| Formula | Method | Remark | Result |
|---|---|---|---|
| one Sb adatom on H/Si(100)-(2×1) with H–Si–Si–H dimers | HSE06//r2SCAN+rVV10 | the same calculation in r2SCAN+rVV10 missed its lab check on barriers | hopping diffusion barrier in the easiest direction 1.946 eV; hopping diffusion barrier in the second easiest direction 2.016 eV |
| O_1 on Rh(100) | r2SCAN+rVV10 | this method missed its lab check on barriers; the program warned about an electronic state | hopping diffusion barrier in the easiest direction 0.256 eV |
| Zr_1 on Ru(101̄0) | RPBE | the same calculation in r2SCAN+rVV10 missed its lab check on barriers; the program warned about an electronic state; the slab's magnetism may be an artefact | hopping diffusion barrier in the easiest direction 0.059 eV; hopping diffusion barrier in the second easiest direction 1.073 eV |
| isolated Co adatom on Co(0001) with 0.25 ML of Sb substituted into the surface layer | RPBE | not checked against measurements; the adatom is metastable, as it's lower once it enters or rearranges the surface; the added element's arrangement is assumed | hopping diffusion barrier in the easiest direction 0.454 eV; barrier for exchange with a surface atom 0.639 eV |
| single Co adatom on Ta(110) with 0.25 ML Ti substituted into the top layer | PBEsol | not checked against measurements; functionals disagree on its spin; the added element's arrangement is assumed | hopping diffusion barrier in the easiest direction 0.606 eV; barrier for exchange with a surface atom 1.069 eV |
| a single Mn adatom on Pt(111) under 3% of biaxial compression | PBEsol | not checked against measurements | hopping diffusion barrier in the easiest direction 0.134 eV |
| Pb_1 on Al(111) | RPBE | the same calculation in r2SCAN+rVV10 missed its lab check on barriers | hopping diffusion barrier in the easiest direction 0.034 eV |
| single Ag atom adsorbed on monolayer MoSe₂ | r2SCAN+rVV10 | this method missed its lab check on barriers | hopping diffusion barrier in the easiest direction 0.077 eV |
| N_1 on Nb(100) | PBEsol | the same calculation in r2SCAN+rVV10 missed its lab check on barriers | hopping diffusion barrier in the easiest direction 1.794 eV |
| Zn_1 on Re(0001) | RPBE | the same calculation in r2SCAN+rVV10 missed its lab check on barriers | hopping diffusion barrier in the easiest direction 0.109 eV |
| a single Hf adatom on bare β-Mo2N(001) | r2SCAN+rVV10 | this method missed its lab check on barriers; the slab's magnetism may be an artefact | hopping diffusion barrier in the easiest direction 0.899 eV |
| isolated Au atom adsorbed on the basal plane of single-layer 1T-HfSe₂ | r2SCAN+rVV10 | this method missed its lab check on barriers; may depend on the cell and k-mesh | hopping diffusion barrier in the easiest direction 0.175 eV |
| a single Mo adatom on monolayer 1T-PtSe2 | HSE06//r2SCAN+rVV10 | the same calculation in r2SCAN+rVV10 missed its lab check on barriers; the adatom is metastable, as it's lower once it enters or rearranges the surface; it may sink or react before it hops; assumes that the spin changes freely along the path | hopping diffusion barrier in the easiest direction 0.517 eV |
| a single O adatom on Ir(100) | RPBE | the same calculation in r2SCAN+rVV10 missed its lab check on barriers | hopping diffusion barrier in the easiest direction 0.406 eV |
| a single N adatom on monolayer 1T-PtS2 | HSE06//r2SCAN+rVV10 | the same calculation in r2SCAN+rVV10 missed its lab check on barriers; the adatom is metastable, as it's lower once it enters or rearranges the surface; it may sink or react before it hops | hopping diffusion barrier in the easiest direction 1.870 eV |
| isolated Ir atom adsorbed on the basal plane of single-layer 1T-SnS₂ | HSE06//r2SCAN+rVV10 | the same calculation in r2SCAN+rVV10 missed its lab check on barriers | hopping diffusion barrier in the easiest direction 2.347 eV |
| Fe_1 on Cu(110) | r2SCAN+rVV10 | this method missed its lab check on barriers; the adatom is metastable, as it's lower once it enters or rearranges the surface | hopping diffusion barrier in the easiest direction 0.402 eV; hopping diffusion barrier in the second easiest direction 1.519 eV |
| a single V adatom on bare θ-TaN(0001), ending in Ta | r2SCAN+rVV10 | this method missed its lab check on barriers; the slab's magnetism may be an artefact | hopping diffusion barrier in the easiest direction 0.139 eV |
| Fe/m-HfO₂(1̄11) (single adatom, clean surface) | r2SCAN+rVV10 | this method missed its lab check on barriers; the adatom is metastable, as it's lower once it enters or rearranges the surface; it may sink or react before it hops; functionals disagree on its spin | hopping diffusion barrier in the easiest direction 0.946 eV; hopping diffusion barrier in the second easiest direction 0.963 eV |
| a single Nb adatom on bare ZrN(100) | rev-vdW-DF2 | the same calculation in r2SCAN+rVV10 missed its lab check on barriers; the program warned about an electronic state | hopping diffusion barrier in the easiest direction 1.068 eV |
| isolated Au adatom on Ag(111) under 3% biaxial tensile strain | RPBE | not checked against measurements | hopping diffusion barrier in the easiest direction 0.086 eV |
| single Os atom adsorbed on the pristine β-Si₃N₄(0001) surface | PBEsol | the same calculation in r2SCAN+rVV10 missed its lab check on barriers; the surface is metastable, as it has a lower form | hopping diffusion barrier in the easiest direction 3.244 eV |
| a single Ir adatom on monolayer h-BN under 3% of biaxial tension | PBEsol | the same calculation in r2SCAN+rVV10 missed its lab check on barriers; functionals disagree on its spin | hopping diffusion barrier in the easiest direction 0.303 eV |
| isolated Fe atom adsorbed on the basal plane of single-layer 1T-ZrS₂ | r2SCAN+rVV10 | this method missed its lab check on barriers; may depend on the cell and k-mesh; assumes that the spin changes freely along the path | hopping diffusion barrier in the easiest direction 1.177 eV |
| a single B adatom on bare TiC(100) | r2SCAN+rVV10 | this method missed its lab check on barriers | hopping diffusion barrier in the easiest direction 1.471 eV |
| a single V adatom on 4H-SiC(0001), with one H on each top Si atom | rev-vdW-DF2 | the same calculation in r2SCAN+rVV10 missed its lab check on barriers | hopping diffusion barrier in the easiest direction 0.198 eV |
| a single N adatom on bare α-Al2O3(0001) | r2SCAN+rVV10 | this method missed its lab check on barriers; the search for paths was incomplete; assumes that the spin changes freely along the path | hopping diffusion barrier in the easiest direction 0.878 eV |
| a single Al adatom on Au(100) | r2SCAN+rVV10 | this method missed its lab check on barriers | hopping diffusion barrier in the easiest direction 0.873 eV |
| isolated Ag atom on a graphene sheet under 1.5% in-plane biaxial tensile strain | PBEsol | the same calculation in r2SCAN+rVV10 missed its lab check on barriers | hopping diffusion barrier in the easiest direction 0.010 eV |
| F_1 on Zn(0001) | RPBE | the same calculation in r2SCAN+rVV10 missed its lab check on barriers | hopping diffusion barrier in the easiest direction 0.091 eV |
| a single Os adatom on bare NiSi(010), in the setting Pnma, whose b is the shortest axis | rev-vdW-DF2 | the same calculation in r2SCAN+rVV10 missed its lab check on barriers; the thin slab distorts; the surface is metastable, as it has a lower form | hopping diffusion barrier in the easiest direction 1.390 eV |
| single N atom adsorbed on monolayer WS₂ | r2SCAN+rVV10 | this method missed its lab check on barriers; it may desorb before it hops; the adatom is metastable, as it's lower once it enters or rearranges the surface; it may sink or react before it hops; the saddle lies beneath the surface | hopping diffusion barrier in the easiest direction 1.526 eV |